Computed values

r2SCAN+U run on Mg2FeF6 (space group P42/mnm, #136), at 600 K finished: frequency below which heat is carried in 100 nm grains (50%) = 108 cm-1, frequency below which heat is carried in 100 nm grains (90%) = 275 cm-1
DFT (r2SCAN) run on BaZn(SO4)2 (space group P-3), at 300 K finished: frequency below which heat is carried in 100 nm grains (50%) = 64 cm-1, frequency below which heat is carried in 100 nm grains (90%) = 176 cm-1